Calculated properties

Formula; Space group; Case; Functional; Remark; Energy relative to the most stable terrace site [eV]
Cu; Fm-3m; atomic bromine adsorbed on the (100) surface, unreconstructed vicinal (9 -1 1) surface, steps along [011], terrace width 11.4 Å, one Br per 7.6 Å of step length, Br at a step site, bound to 2 step-edge Cu; GGA-PBEsol; not checked against measurements; -0.01
Mo; Im-3m; adsorbed atomic P on the (110) surface, unreconstructed, with the step along [1-11], on the vicinal (5 4 -1) surface with terraces 11.5 Å wide, one P per 8.1 Å of step, with P at the step, bonded to 2 Mo of the step's foot, 1 Mo of the terrace and 1 Mo of the step's edge; r2SCAN+rVV10 on rescaled PBEsol geometries; not checked against measurements; -0.32
intermetallic RuAl; Pm-3m; atomic fluorine adsorbed on the (110) surface, unreconstructed vicinal (5 4 -1) surface, step along [1-11], 10.9 Å terraces, one F per 10.3 Å of step, F at mid-terrace bonded to 1 terrace Al and 1 terrace Ru; r2SCAN+rVV10 on rescaled PBEsol geometries; "not checked against measurements; run without spin, though a magnetic state may lie lower"; 0.00